According to r²SCAN with HSE06 band edges, Li on Mg's site in MgHfN2 in I41/amd (in the growth that favours it most) has a formation energy in the 0 charge state with the Fermi level at the valence band maximum of 1.88 eV and a formation energy in the -1 charge state with the Fermi level at the valence band maximum of 1.89 eV.
At the r²SCAN level, a self-trapped hole polaron in V$_{2}$Te$_{2}$O$_{9}$ in P2$_{1}$/c shows a polaron binding energy of 0.37 eV, a height of the level above the top of the valence band of 1.13 eV and a lattice distortion energy of 0.76 eV.